{"formula": "KAuCl2", "sg": "P6_3/mmc", "xc": "PBEsol", "elastic modulus C33 [GPa]": 24.82, "elastic modulus C44 [GPa]": 0.54, "ν_VRH": 0.435, "longitudinal wave velocity of the polycrystalline aggregate [km/s]": 1.923, "S-wave velocity of the polycrystalline material [km/s]": 0.654, "θ_D from elastic constants [K]": 66.05}
{"formula": "Ag2Cu2InSn", "sg": "I4mm", "xc": "PBEsol", "elastic modulus C33 [GPa]": 160.6, "elastic modulus C44 [GPa]": 4.80, "ν_VRH": 0.426}